compound & symmetry & case & functional & remark & result \\
\hline
elementary step ZrBr$_{4}$(ads) + AlI$_{3}$(ads) → AlBrI$_{3}$(ads) + ZrBr$_{3}$(ads) on Al-terminated D0_23 ZrAl$_{3}$(110) & - & - & rev-vdW-DF2 & this method puts whole depositions too far uphill & ΔE$_{r}$ (each adsorbed species calculated separately) 1.53 eV \\
tetragonal W$_{2}$N & No. 141 & Co$_{\mathrm{N}}$ defect & RPBE on r2SCAN geometries & not checked against measurements; the host's order may not be its lowest & Co impurity formation energy, referenced to bulk Co and N$_{2}$ 3.25 eV \\
cubic La$_{2}$O$_{3}$ & - & Pd$_{\mathrm{La}}$ defect, lattice site of multiplicity 8 and Wyckoff letter a, bonded to 6 O, bond lengths averaging 2.45 Å & HSE06 & this charge state isn't settled & d$_{NN}$(Pd–O) at q = +3 1.99 Å; off-center displacement of Pd (charge state +3) 0.32 Å; d$_{NN}$(Pd–O) at q = +1 2.10 Å; off-center displacement of Pd (charge state +1) 0.00 Å; d$_{NN}$(Pd–O) at q = 0 2.13 Å; off-center displacement of Pd (charge state 0) 0.05 Å \\
bare GaAs(110) surface & - & reaction Si2H6(g) → SiH3* + SiH3* (dissociative adsorption; SiH3 goes to the Ga atom and SiH3 to the As atom) at two top atoms that face each other across a trough (bare Ga and bare As), cell cross-section 1.35 nm² parallel to the surface & transition-state theory on RPBE//r2SCAN+rVV10 & r2SCAN+rVV10 missed its lab check on barriers & log10 of the number of barrier crossings per second per free site from the gas at 1 Torr, 400 °C -13.2; log10 of the number of barrier crossings per second per free site from the gas at 1 Torr, 550 °C -10.5; log10 of the number of barrier crossings per second per free site from the gas at 1 Torr, 700 °C -8.6 \\
β-Si$_{3}$N$_{4}$ (0001) surface without adsorbates & - & C atom (in C12H9Co2O6; bonded to 3 H and C; one of 3 alike) of reacted dicobalt hexacarbonyl tert-butylacetylene (split into C12H9Co2O6 (on N and Si) and H (on N)), at a coverage of 0.67/nm² & PBEsol ΔSCF on r2SCAN+rVV10 geometries & not checked against measurements; the surface is metastable, as it has a lower form; other products may be lower & core-level C 1s binding-energy shift (relative to C bonded to 3 H and C in gaseous CCTBA) -0.64 eV \\
I adatom on Cl-precovered, Si-terminated NbSi$_{2}$(10-12) (9.1 Cl/nm²) & - & 1.53 nm² of surface per periodic cell & rev-vdW-DF2 & the surface itself rearranges; the layer rearranges into a higher form than its reference, and a lower one may exist; the layer has a lower arrangement that the search missed; the search may have missed a lower arrangement of the layer; may include a further rebuilding of the surface & q$_{Bader}$(ads) -0.23 e; adsorption-induced work function shift Δφ -0.01 eV; largest harmonic frequency of the adsorbed species 119 cm-1 \\
ZrN (100) surface, bare before adsorption, with 2.4 × 10¹⁴ Cl atoms/cm² adsorbed & - & simulation cell with a 0.84 nm² cross-section parallel to the surface & r2SCAN+rVV10 & - & average Bader charge, before surface modification, on surface Zr atoms that receive 1 added Cl 1.99 e; avg. Bader partial charge, surface Zr carrying 1 added Cl, after modification 2.20 e; pre-modification average Zr–N back-bond distance (bonds that remain unbroken) at surface Zr sites that bind 1 added Cl 2.268 Å; average length of the unbroken Zr–N back bonds after surface modification, for surface Zr atoms with 1 added Cl attached 2.314 Å \\
amorphous Al$_{2}$O$_{3}$ with an areal fluorine density of 7.2 atoms/nm² & - & etch step *AlF + *O + HF(g) + HF(g) → *AlF-F + *O-H + HF(g) (HF splitting its H-F bond over AlF and O, with a second HF as the proton's relay), one Al at the site, coordinated before reaction to one F (1.78 Å) and four O (1.80, 1.88, 1.88, 1.88 Å), cell area 1.11 nm² & HSE06-D3(BJ)//r2SCAN+rVV10 & not checked against measurements; one patch of a glass that a learned potential made; one site of one small amorphous model; other bonds change too; the surface is metastable, as it has a lower form & ΔE$_{rxn}$ (separated reactants → separated products, best site found) -1.28 eV \\
Al(CH$_{3}$)Cl* → AlCl* + CH$_{3}$* on Al/Ru-terminated RuAl(110) & - & - & harmonic transition-state theory on rev-vdW-DF2 & this method missed its lab check on barriers & log10 of the forward rate constant in s⁻¹ at 200 °C 10.1; log10 of the forward rate constant in s⁻¹ at 300 °C 10.4; log10 of the forward rate constant in s⁻¹ at 400 °C 10.6; log10 of the reverse reaction rate per site in s⁻¹ at unit coverages and 300 °C 10.1 \\
rhombohedral MoS$_{2}$ & - & Au$_{\mathrm{Mo}}$ defect & HSE06 & spin-orbit coupling matters here, and is left out; less sure for a partly filled d or f shell; a charge may not be stable & (+/0) CTL above the VBM 0.01 eV; (+/0) CTL below the CBM 1.29 eV; (-/2-) CTL above the VBM 1.10 eV; (-/2-) CTL below the CBM 0.20 eV \\
bare (100) surface of MgO & - & ordered monolayer of the phosphonic acid C6H7O3P (R-PO(OH)2 → RPO3H* + H*, R = phenyl, H* on a surface anion) & r2SCAN+rVV10 on rev-vdW-DF2 geometries & this kind of calculation missed its lab check; at one density or more, protons moved, so the layer isn't quite the equation's product; at one density or more, the molecules pull a cation off the surface, and may etch it & energetically most favorable coverage on a per-molecule basis (out of 3.25, 3.79 and 4.55) 4.55 molecules/nm² \\
polar orthorhombic (Pca2_1) HfO$_{2}$, Mg on 3.12% of cation sites, compensating O vacancies on 1.56% of O sites, uncompensated O vacancies on 1.56% of O sites & - & σ = 0, single SQS configuration, Hf$_{31}$MgO$_{62}$ & r2SCAN+rVV10 & - & cell volume divided by the number of cation sites 33.00 Å3; mean displacement of the anions along the polar axis from the cubic fluorite positions 0.277 Å \\